Computed values

## monoclinic ThC7 [C2/m]
r2SCAN+rVV10 results
volume: 10.7 Å³ per atom

## cubic PbSiF6 [F-43m]
PBE results
E_form: -2.86 eV/atom

## Li5Mn3O8 [P1]
r2SCAN+U results
calculated energy band gap: 0.88 eV

## tetragonal KSn2I5 [I4/mcm], element: K
PBEsol, harmonic results
lowest non-acoustic phonon frequency at Γ using the PBEsol functional (negative values denote imaginary modes): 7 cm-1
highest Γ-point phonon frequency without LO-TO splitting (PBEsol): 131 cm-1
PBEsol frequency of the softest cell-doubling mode (negative values denote imaginary modes): -19 cm-1
most negative phonon frequency (PBEsol, 0 if no imaginary modes): -19 cm-1
maximum phonon frequency (PBEsol): 140 cm-1

## tetragonal NiFeF6 [P4/mmm]
r2SCAN+U results
E_form: -2.17 eV/atom

## monoclinic Sr5SnBr6 [C2/m]
r2SCAN+rVV10 results
E_form: -1.94 eV/atom

## zircon-type ThSiO4
r2SCAN+U+rVV10 results
net spin moment: 0.00 Bohr magnetons per atom

## monoclinic AgWF8 [P21/m]
r2SCAN+U results
density: 4.95 g/cm³

## BeB2 [P6/mmm]
PBE results
net spin moment: 0.00 Bohr magnetons per atom

## rhombohedral In4SnTeSe4 [R3m]
r2SCAN+rVV10 results
volume: 30.9 Å³ per atom

## monoclinic V(OH)2 [C2/m]
r2SCAN+rVV10 results
density: 3.51 g/cm³
ΔE vs. competing phases: 140 meV/atom
cohesive energy per atom: 4.61 eV/atom

## triclinic Mg8O7(OH)2 [P-1]
r2SCAN+rVV10 results
density: 3.35 g/cm³
ΔE vs. competing phases: 61 meV/atom
cohesive energy per atom: 5.03 eV/atom

## triclinic CuZn(OH)4 [P1]
r2SCAN+rVV10 results
density: 3.95 g/cm³
ΔE vs. competing phases: 40 meV/atom
cohesive energy per atom: 3.75 eV/atom

## α-eucryptite (LiAlSiO4) [R3]
HSE06 results
calculated energy band gap: 7.03 eV

## triclinic (C2N2SCl2)(Cl2) [P-1]
r2SCAN+D4 results
volume: 21.8 Å³ per atom

## orthorhombic TlInCl2 [Pnma]
r2SCAN+rVV10 results
net spin moment: 0.00 Bohr magnetons per atom